Simulation summary

| formula | symmetry | experimental value | theory | result |
|---|---|---|---|---|
| Tl4BaI6 (thallium barium iodide) | C2/m | - | r2SCAN+rVV10 | theoretical smallest valence-to-conduction band separation at the same k-point 3.06 eV |
| Rb2Se5 (rubidium selenide) | C2/m | - | hybrid DFT (HSE06) | theoretical smallest valence-to-conduction band separation at the same k-point 1.80 eV |
| titanium(IV) sulfide | P-3m1 | - | hybrid DFT (HSE06) | theoretical smallest valence-to-conduction band separation at the same k-point 1.19 eV |
| CsYZnSe3 (cesium yttrium zinc selenide) | Cmcm | band gap 2.41 eV (orthorhombic, single crystal, (010) face) | hybrid DFT (HSE06) | theoretical smallest valence-to-conduction band separation at the same k-point 3.12 eV |
| TiSiO4 | I-4 | - | hybrid DFT (HSE06) | theoretical smallest valence-to-conduction band separation at the same k-point 6.11 eV |
| Au2SnBr6 (gold tin bromide) | Fddd | - | hybrid DFT (HSE06) | theoretical smallest valence-to-conduction band separation at the same k-point 1.65 eV; theoretical energy gap including spin-orbit interaction 1.55 eV |
| Na2H(OH) | Pm | - | DFT (PBEsol) | theoretical smallest valence-to-conduction band separation at the same k-point 3.63 eV |
| SrBeSiO4 | I-4 | - | hybrid DFT (HSE06) | theoretical smallest valence-to-conduction band separation at the same k-point 6.95 eV |
| BaCu2SeS | P4/nmm | - | DFT (r2SCAN) | theoretical smallest valence-to-conduction band separation at the same k-point 0.62 eV |
| KSnN | P63mc | - | hybrid DFT (HSE06) | theoretical smallest valence-to-conduction band separation at the same k-point 2.15 eV |
| MgH3SCl3 | Pm | - | hybrid DFT (HSE06) | theoretical smallest valence-to-conduction band separation at the same k-point 5.63 eV; density 2.10 g/cc |
| La2SnS4 (lanthanum tin sulfide) | I-42d | - | r2SCAN+rVV10 | theoretical smallest valence-to-conduction band separation at the same k-point 2.18 eV |